RuVMoZr₃Si₃ (space group Pm) was studied in PET-OMat-S (machine-learned potential), where its bulk modulus equals 165 GPa. Within GGA-PBEsol, BaSn2Te3 (space group Pmc21) is found to have a bulk modulus of 32 GPa. NbNaK₂O₄ (space group I4̄) was studied in GGA-PBEsol, where its bulk modulus equals 32 GPa. MgGaAlS3Te (space group P1) was studied in r²SCAN, where its bulk modulus equals 42 GPa. PtCaGe (space group P6̄2m) was studied in PET-OMat-S (machine-learned potential), where its bulk modulus equals 85 GPa. Within HSE, ZrRu2SiGe (space group I4mm) is found to have a bulk modulus of 199 GPa. Within SevenNet-0 (machine-learned potential), AuCu5Sn6 (space group P-3m1) is found to have a bulk modulus of 77 GPa. Within MACE-MPA-0 (machine-learned potential), Zr3ScCo8Al4 (space group Pm-3m) is found to have a bulk modulus of 159 GPa.